Simulation summary

crystal; case; theory; remark; result
α-cristobalite SiO2(101) with 4.9 single silanols per nm²; band of the O-H stretch of OH bonded to Hf and Si (one mode per cell) at the reacting site after the step O-H* + Hf(OEt)4 → O-Hf(OEt)3* + EtOH, 1.6 nm² cell; rev-vdW-DF2; the product may have lower forms; mean bond distance of the stretching bonds 0.980 Å
(0001) surface of β-Si₃N₄ bearing 6.0 NH₂ and 6.0 NH per square nanometer; band of the symmetric N-H stretch of weakly hydrogen-bonded NH2 bonded to Si (one mode per cell) at the reacting site after the step N-H* + RuCp2 → N-Ru(C5H5)* + CpH, A_cell = 1.5 nm²; rev-vdW-DF2; the product may have lower forms; mean bond distance of the stretching bonds 1.023 Å
bare ruthenium (0001) substrate; "band of the C-C stretch of CH bonded to two C and Ru (mixed with the skeletal bend at Ru bonded to two C and 9 Ru; the 4th highest in wavenumber of 5 such; one mode per cell) at the reacting site after the step RuCp2 → Ru(C5H5)* + C5H5*, A_cell = 1.0 nm²"; r²SCAN+rVV10; the product may have lower forms; "mean bond distance of the stretching bonds 1.461 Å; Cartesian spring constant between the bonded atoms along the internuclear axis 22.2 eV/Å²; relative contribution of the named vibration to the band 59 %"
bare molybdenum (110) substrate; band of the symmetric Mo-O stretch of OH bonded to three Mo (one mode per cell) at the reacting site after the step H2O → OH* + H* (H2O dissociates at a bond to H), A_cell = 1.1 nm²; r²SCAN+rVV10; the product may have lower forms; "mean bond distance of the stretching bonds 2.179 Å; Cartesian spring constant between the bonded atoms along the internuclear axis 6.2 eV/Å²"
hydroxylated α-Al2O3(0001), with 15.3 bridging OH per nm²; "band of the O-H stretch of hydrogen-bonded OH bonded to two Al (the higher in wavenumber of 2 such; one mode per cell) at the reacting site after the step O-H* + O-HfCl3* → (O)2HfCl2* + HCl (earlier: HfCl4 binds at O-H and loses Cl as HCl), 1.4 nm² cell"; r²SCAN+rVV10; the product may have lower forms; "mean bond distance of the stretching bonds 0.969 Å; Cartesian spring constant between the bonded atoms along the internuclear axis 45.6 eV/Å²; H···O hydrogen-bond length 2.12 Å"
clean (100) face of silicon with p(2×2)-ordered buckled dimers; "band of the Hf-Cl stretch of Cl bonded to Hf (the higher in wavenumber of 2 such; one mode per cell) at the reacting site before the step HfCl3* → HfCl2* + Cl* (earlier: HfCl4 dissociates at its bond to Cl), A_cell = 1.2 nm²"; rev-vdW-DF2; -; mean bond distance of the stretching bonds 2.306 Å
hydroxyl-covered (0001) facet of hexagonal-phase La₂O₃ (10.0 OH/nm²); band of the Hf-O stretch of OH bonded to Hf and La (one mode per cell) at the reacting site after the step O-HfCl3* + H2O → O-HfCl2(OH)* + HCl (earlier: HfCl4 binds at O-H and loses Cl as HCl), A_cell = 1.2 nm²; rev-vdW-DF2; "one of several forms of this termination; the product may have lower forms"; mean bond distance of the stretching bonds 2.064 Å
bare rhodium (111) substrate; band of the symmetric Co-C stretch of CH bonded to two C and Co (one mode per cell) at the reacting site after the step CoCp(CO)2 → Co(C5H5)(CO)* + CO*, A_cell = 1.0 nm²; PBEsol; the product may have lower forms; mean bond distance of the stretching bonds 2.046 Å
bare GaAs(110); "band of the antisymmetric C-H stretch of CH3 bonded to N (the lower in wavenumber of 2 such; 2 modes per cell) at the reacting site after the step SiMe3(NMe2) → SiMe3* + NMe2*, 1.4 nm² cell"; PBEsol; the product may have lower forms; mean bond distance of the stretching bonds 1.113 Å